Q: What does r²SCAN+rVV10 give for the band of the Si-O stretch of OH bonded to Si (mixed with the motion of the slab's own bonds; bend of OH bonded to Si; the higher in wavenumber of 2 such; 7 modes per cell) at the reacting site before the step Zr-O-H* + HfCl4 → Zr-O-HfCl3* + HCl (earlier: ZrCl4 binds at O-H and loses Cl as HCl, then H2O replaces the grafted group's Cl with OH, releasing HCl (three times)) on hydroxylated (101) face of α-cristobalite SiO2 with 4.9 OH nm⁻² present as single silanols (supercell cross-section 1.6 nm²) (remark: such values missed their lab check in r2SCAN+rVV10)?
A: The ω_harm (lowest mode of the band) is 914 1/cm, the ω_harm (highest mode of the band) is 1011 1/cm, the harmonic IR band position for out-of-plane polarization is 941 1/cm and the infrared absorption wavenumber (harmonic approx., in-plane field) is 956 1/cm.